{"compound": "4H-carborundum", "system": "W dopant on a Si site, polytype 4H, cubic (k) Si site, charge state +2, N_def = 1E20 cm^-3, carrier scattering of phonons omitted", "method": "PBEsol (partly with r2SCAN force constants) + T-matrix and Boltzmann transport", "remark": "the same calculation in r2SCAN missed its lab check on dopants that give free carriers; the defect's scattering is probably a little low; from a small supercell, whose images affect the defect strongly", "average defect scattering rate of 2 THz phonons from the force-constant difference alone [ns⁻¹]": 0.25, "average defect scattering rate of 3 THz phonons from the force-constant difference alone [ns⁻¹]": 1.3, "average defect scattering rate of 4 THz phonons from the force-constant difference alone [ns⁻¹]": 4.3, "average defect scattering rate of 6 THz phonons from the force-constant difference alone [ns⁻¹]": 26, "average defect scattering rate of 8 THz phonons from the force-constant difference alone [ns⁻¹]": 66, "average defect scattering rate of 12 THz phonons from the force-constant difference alone [ns⁻¹]": 47}